- Si40O40N18C10H14 model of amorphous SiOCN with 11 at.% hydrogen, reaction Si-O + H2S → Si-SH + H-O of one molecule with one Si-O bond, single representative site, bond length 1.66 Å, bond angle 120° at the leaving O, nearest neighbors 2 O, 1 N and 1 C for the attacked Si and 2 Si for the leaving O: r²SCAN on r²SCAN+rVV10 geometries (remark: barely checked against measurements; the glass is a bond-switching model; probably about 0.2 eV too low, to judge by coupled cluster on molecules; the attacked bond doesn't fully break) transition-state energy relative to the gas-phase molecule and pristine glass 2.86 eV, activation energy relative to the molecule's lowest-energy state next to the bond 2.49 eV